| Crystal | System | Method | Remark | Result |
|---|---|---|---|---|
| indium monoarsenide | H in an interstitial position (H_i), 1E20 defects/cc, defect charge +1, free-carrier scattering off | r²SCAN + T-matrix and Boltzmann transport | this method missed its lab check on dopants that give free carriers; the defect's scattering is probably a little low; the host's gap nearly or wholly closes in this functional; rough, as an atom is too loosely held to be harmonic | average inverse relaxation time for phonon-defect scattering at 0.5 THz (force-constant change ΔK only) 0.30 ns⁻¹; average inverse relaxation time for phonon-defect scattering at 1 THz (force-constant change ΔK only) 26 ns⁻¹; average inverse relaxation time for phonon-defect scattering at 1.5 THz (force-constant change ΔK only) 45 ns⁻¹; average inverse relaxation time for phonon-defect scattering at 2 THz (force-constant change ΔK only) 30 ns⁻¹ |
| third saddle point along the reaction coordinate for Ge–Sn cleavage by HF2⁻ in water (GeSn modeled as a Ge(OH)3-SnH3 cluster) | 3 further explicit waters, etchant at 1 mol/L, associative path; at this point: Ge-F forms and H transfer | ωB97M-V/SMD//B3LYP-D4 | - | q_IAO(central Ge) 1.81 e; IAO charge on the leaving Sn -0.17 e; forming-bond Ge–F Wiberg index 0.16 |
| reaction Ge(GeH3)2(OH)-GeH3 + H2O (Ge-Ge cleavage, aqueous, Ge cluster model) | pure water, 3 explicit water molecules added, direct reaction, no adduct formed | LC-ωPBE-D3(BJ)/SMD//B3LYP-D4 | this method missed its lab check; in ωB97M-V/SMD it lies below a neighboring minimum, so is no barrier from that side | Gibbs free energy of the second transition state (H transfer) relative to the separated reactants at 25 °C 131.3 kJ/mol |
| gas-phase dissociative ionization e⁻ + GaMe3(NCMe) → GaMe2(NCMe)⁺ + CH3 + 2 e⁻ | NCMe: acetonitrile | B2GP-PLYP-D3(BJ)//ωB97X-D3(BJ) | not checked against measurements | E_th (thermochemical, 0 K) 7.89 eV |
| gaseous TiI⁺ | triplet, cation of: titanium monoiodide | ωB97X-D3(BJ) | - | stockholder (Hirshfeld) charge on Ti 0.94 e; stockholder (Hirshfeld) charge on I 0.06 e; Hirshfeld spin population on the Ti atom 2.02; Hirshfeld spin population on the I atom -0.02 |
| amorphous 2:3:1 indium-gallium-zinc oxide | O atom (bonded to 2 In and 2 Ga at 1.91 to 2.36 Å), non-defective cell, melt-quench realization 2 | LAK on r²SCAN geometries | such values missed their lab check; a learned potential made the glass | ¹⁷O C_Q 3.16 MHz |
| hydroxylated bixbyite In2O3(111) (3.4 bridging OH/nm²) after adsorption of 2.3 HF/nm² | removal of one surface atom as H2O(g), periodic surface cell, 1.78 nm² in area | HSE06//r²SCAN+rVV10 | not checked against measurements; a rebuilt layer, which a real surface needn't reach; an upper bound | energy of removal at the most favourable site found, using surface ligands where any are needed 1.14 eV |
| amorphous 2:1:1 indium-gallium-zinc oxide | O atom (bonded to 1 In and 2 Ga at 1.82 to 2.19 Å), non-defective cell, melt-quench realization 4 | r²SCAN with semicore states | such values missed their lab check; a learned potential made the glass | ¹⁷O C_Q 4.18 MHz |
| the gas-phase dissociation AlH2(vinyl)⁺ → AlH2 + C2H3⁺ | - | ωB97M-V//ωB97X-D3(BJ) | not checked against measurements | dissociation energy at 0 K 3.11 eV |
| acetone adsorbed on TiN(111), with a full layer of NH in the places of the next N | non-dissociative adsorption, θ = 1.08 nm⁻² | r²SCAN+rVV10 | an idealized termination | total Bader charge summed over the adsorbate atoms, net of nuclear charge -0.02 e; work function change upon adsorption -0.04 eV |
| amorphous InGaZnO4 of low density (5.53 g/cm³) | O atom (bonded to 1 Ga and 2 Zn at 1.83 to 1.96 Å), defect-free, quenched sample 2 | LAK on r²SCAN geometries | such values missed their lab check; a learned potential made the glass | ¹⁷O C_Q 2.69 MHz |
| cleavage of hydrogen from surface-bound CoH(PF3), with Co(PF3) and H both staying adsorbed, on CoSi2(111) terminated by silicon | - | r²SCAN+rVV10//rev-vdW-DF2 | this method puts whole depositions too far uphill | reaction energy with each species adsorbed separately -0.23 eV |
| the reaction CH3C(CH3)O* → CH3C(CH2)O* + H* on Cu(111) | - | RPBE//rev-vdW-DF2 | not checked against measurements | reaction energy with each species adsorbed separately 0.84 eV |
| bare RuAl(110) | surface Ru atom (bonded to 6 Al and 4 Ru, and to O of the adsorbate; 0.1 Å above the adsorbate-free surface's top heavy atom; one of 2 alike) beside reacted W(CO)6 (split into C4O4W (on Al and Ru) and 2 × CO (on Ru)), coverage 1.00 per nm² | r²SCAN ΔSCF on r²SCAN+rVV10 geometries | its lab check passed, but had no case like this; its calibration, in a metal, may not carry over; other products may be lower | Ru 3d5/2 core-level binding energy (CLBE, Fermi-level reference, aligned to one measured peak) 278.67 eV |
| Si-terminated C54 TiSi2(111) slab with Ni substituted at one Si site 0.6 Å below the surface | unit cell with a < b < c, Ni leaves the site during geometry optimization | rev-vdW-DF2 | the clean surface is partly reconstructed | signed vertical distance of Ni above the clean slab's top atoms -1.68 angstrom; off-site displacement of Ni 1.08 angstrom; distance from the nickel atom to its nearest silicon neighbor 2.17 angstrom; distance from the nickel atom to its nearest titanium neighbor 2.53 angstrom; Ni Bader charge -1.15 e; maximum displacement of the host atoms 0.51 angstrom |
| aqueous reaction Si(CH3)(OH)2-OSi(OH)3 + H2O (Si–O cleavage, low-k organosilicate cluster model) | pure water, 3 explicit water molecules added, via the associative pathway | r²SCAN-D4/SMD//B3LYP-D4 | this method missed its lab check | ΔG‡(25 °C, largest rise from reactants or any earlier minimum) 93.5 kJ/mol; log10 of the reaction rate per bond in 1/s from the Eyring equation for pure water at 25 °C -3.6 |
| the asymmetric 70.5° tilt grain boundary about [110], (0 0 1)/(-2 2 1) in CsCl-type NiAl | - | r²SCAN + Landauer transport | this method missed its lab check on pure metals' clean boundaries | specific resistance 0.730 fΩ m²; mean electron reflectivity seen from the (0 0 1) grain 40.3 %; mean electron reflectivity seen from the (-2 2 1) grain 45.0 %; areal Landauer conductance 0.5839 ×10¹⁵ S/m² |
| otherwise H-covered Si(001)-2×1 | band of the umbrella of SiH3 bonded to Ge (one mode per cell) at the reacting site after the step SiH3CH3(g) → SiH3* + CH3* (at neighbouring atoms of two dimers in one row (bare Ge and bare Ge)), 2.4 nm² cell | GGA-PBEsol | not checked against measurements; the product may have lower forms; rough, from few k-points | IR intensity per cell summed over both in-plane directions 140 km/mol |
| W (110), bare | HfCl4 adsorbed on a full inhibitor layer of ethanol (bound by EtOH → C2H5O* + ½ H2; 6.7 per nm²), less one molecule per cell,, 1.48 nm² of surface per supercell | rev-vdW-DF2//r²SCAN+rVV10 | not checked against measurements; it binds more strongly between the inhibitors; the reference layer relaxed to a lower form | adsorption energy for molecular (undissociated) adsorption, negative if favourable -0.33 eV |
| Hf_Co defect 0.9 Å beneath the Co/Si-terminated (100) surface of CoSi | - | rev-vdW-DF2 | - | signed vertical distance of Hf above the clean slab's top atoms -0.43 angstrom; off-site displacement of Hf 0.79 angstrom; distance from the hafnium atom to its nearest cobalt neighbor 2.61 angstrom; distance from the hafnium atom to its nearest silicon neighbor 2.63 angstrom; Hf Bader charge 1.45 e; maximum displacement of the host atoms 1.18 angstrom |
| gallium monophosphide | Ga interstitial (Ga_i), global-minimum configuration found for each charge state | HSE06 hybrid DFT | not checked against measurements | ε(+/2+) − E_v 0.55 eV; dε(+2/+1)/dP, referenced to the VBM -20 meV/GPa; ∂(E_CBM − ε(+2/+1))/∂P 0 meV/GPa |
| zinc blende Al0.67Sc0.33N with Mg on 8.33% of the cation sites and Hf on 8.33% of the cation sites | stress-free, one quasi-random Al24Sc16Hf4Mg4N48 cell | HSE06 on r²SCAN+rVV10 geometries | not checked against measurements | ΔE relative to wurtzite 141.7 meV per formula unit |
| shorted metal-ferroelectric-metal structure of Pca2_1 Hf0.5Zr0.5O2(001) with Mo(110) as top and bottom electrodes | 8 cation planes thick, ordered alloy, bcc Mo strained to fit the film, abrupt single-domain model, polarization counted from cubic fluorite, with 1 O added for each outermost cation at its top interface, polarized toward the top interface | PBEsol on r²SCAN+rVV10 geometries | not checked against measurements | out-of-plane internal field E_int in the film (positive if parallel to the polarization) 0.0 MV/cm |
| gaseous ZrS | name: zirconium monosulfide | ωB97M-V//ωB97X-D3(BJ) | not checked against measurements | vertical detachment energy (VDE) of the anion 1.56 eV |